Within OFR2, MoPt [Pmma, No. 51] (under uniaxial strain of -1% in the [001] direction) is found to have a volume of 15 Å³ per atom.

In2S2Te [Cc, No. 9] was studied in SCAN+rVV10, where its volume equals 30 Å³ per atom.